DFT results

[HSE06] nickel(II) oxide, 2D form (remark: doubtful: the k-mesh, or the interpolation on it, may be too coarse): magnetic moment = 0.52 μB per atom
[r²SCAN] K2TlFeF6 (Fm-3m, no. 225): magnetic moment = 0.00 μB per atom
[AM05] ZrMo3Fe3Sn6 (Cmm2, no. 35): magnetic moment = 0.58 μB per atom
[LDA] RuCo (Pm), +1.5% biaxial strain in the (001) plane, other dimensions held: magnetic moment = 0.38 μB per atom